[r²SCAN] orthorhombic LaGaO3 (lanthanum gallate) (space group Imma): shear modulus (Hill average) = 65.21 GPa, Young's modulus (Hill average) = 175.2 GPa, Poisson's ratio (Hill average) = 0.343, longitudinal speed of sound in a polycrystal = 6.150 km/s, transverse speed of sound in a polycrystal = 3.003 km/s
[MACE-MPA-0 (machine-learned potential)] tetragonal WGe (space group P4/nmm): shear modulus (Hill average) = 116.1 GPa, Young's modulus (Hill average) = 294.7 GPa, elastic constant C11 = 363.3 GPa, elastic constant C12 = 182.0 GPa, elastic constant C13 = 142.3 GPa, elastic constant C33 = 279.9 GPa
[MACE-MPA-0 (machine-learned potential)] rhombohedral Ni2CoAl4 (space group R-3m) (remark: doubtful: it relaxed to a cell whose proportions differ from the given one's by over 8%): shear modulus (Hill average) = 17.87 GPa, Young's modulus (Hill average) = 50.76 GPa, elastic constant C11 = 117.0 GPa, elastic constant C12 = 106.8 GPa, elastic constant C13 = 92.38 GPa, elastic constant C33 = 140.9 GPa
[MACE-MPA-0 (machine-learned potential)] monoclinic Ti2InTe4 (space group P2/m): shear modulus (Hill average) = 14.09 GPa, Young's modulus (Hill average) = 35.12 GPa, Poisson's ratio (Hill average) = 0.246, longitudinal speed of sound in a polycrystal = 2.760 km/s, transverse speed of sound in a polycrystal = 1.601 km/s, elastic Debye temperature = 168.2 K
[PET-OMat-S (machine-learned potential)] Mg2MnWO6 (space group P21/c): shear modulus (Hill average) = 61.54 GPa, Young's modulus (Hill average) = 159.6 GPa, highest zone-centre vibration of the computed cell = 770.6 cm⁻¹, Poisson's ratio (Hill average) = 0.297, longitudinal speed of sound in a polycrystal = 6.116 km/s, transverse speed of sound in a polycrystal = 3.287 km/s
[MACE-MPA-0 (machine-learned potential)] cubic Sc3Tl (space group Pm-3m): shear modulus (Hill average) = 41.02 GPa, Young's modulus (Hill average) = 100.1 GPa, elastic constant C11 = 99.43 GPa, elastic constant C12 = 39.87 GPa, elastic constant C44 = 50.83 GPa, Poisson's ratio (Hill average) = 0.221
[SevenNet-l3i5 (machine-learned potential)] trigonal Cr2AsTe6 (space group P-31m) (remark: doubtful: it relaxed to a cell whose proportions differ from the given one's by over 8%): shear modulus (Hill average) = 7.30 GPa, Young's modulus (Hill average) = 19.45 GPa, elastic constant C11 = 47.25 GPa, elastic constant C12 = 16.37 GPa, elastic constant C13 = 15.43 GPa, elastic constant C33 = 15.94 GPa
[MACE-MPA-0 (machine-learned potential)] Eu2CN2Cl2 (space group C2/m): shear modulus (Hill average) = 13.23 GPa, Young's modulus (Hill average) = 35.80 GPa, Poisson's ratio (Hill average) = 0.353, longitudinal speed of sound in a polycrystal = 3.497 km/s, transverse speed of sound in a polycrystal = 1.667 km/s, elastic Debye temperature = 203.4 K
[EAM (force field)] orthorhombic WCo5PtAl (space group Amm2): shear modulus (Hill average) = 52.98 GPa, Young's modulus (Hill average) = 145.1 GPa, Poisson's ratio (Hill average) = 0.370, longitudinal speed of sound in a polycrystal = 4.729 km/s, transverse speed of sound in a polycrystal = 2.149 km/s, elastic Debye temperature = 309.4 K
[PBEsol] orthorhombic LaTlS2 (space group Imma): shear modulus (Hill average) = 22.34 GPa, Young's modulus (Hill average) = 58.66 GPa, highest zone-centre vibration of the computed cell = 258.8 cm⁻¹, energy relative to the R-3m order = 100.9 meV/atom, Poisson's ratio (Hill average) = 0.313, longitudinal speed of sound in a polycrystal = 3.621 km/s
[SevenNet-l3i5 (machine-learned potential)] orthorhombic YInHf2O7 (space group Imma), keeping the YInIr2O7 lattice: shear modulus (Hill average) = 80.96 GPa, Young's modulus (Hill average) = 217.1 GPa, Poisson's ratio (Hill average) = 0.341, longitudinal speed of sound in a polycrystal = 6.303 km/s, transverse speed of sound in a polycrystal = 3.097 km/s, elastic Debye temperature = 451.9 K
[rigid-ion Morse (force field)] rhombohedral ZnSiO3 (zinc metasilicate) (space group R-3c): shear modulus (Hill average) = 102.2 GPa, Young's modulus (Hill average) = 270.1 GPa, elastic constant C11 = 451.9 GPa, elastic constant C12 = 264.7 GPa, elastic constant C13 = 102.9 GPa, elastic constant C33 = 442.7 GPa